{"formula": "Br6CrV", "case": "nanosheet", "xc": "DFT-HSE06", "net magnetization [μ_B/atom]": 0.62}
{"formula": "Ba4O12RuSn2Ti", "sg": "I4/mmm, No. 139", "xc": "DFT-r2SCAN", "net magnetization [μ_B/atom]": 0.10}
{"formula": "As2Mn3 (010) surface", "sg": "C2/m, No. 12", "case": "t_film = 3.5 Å", "xc": "DFT-PBEsol", "net magnetization [μ_B/atom]": 1.65}
{"formula": "CoFe", "sg": "Cmme, No. 67", "xc": "DFT-PBE", "net magnetization [μ_B/atom]": 2.15, "experiment": "CoFe (Pm-3m): saturation moment per atom = 2.4 μB (nearly complete atomic order)"}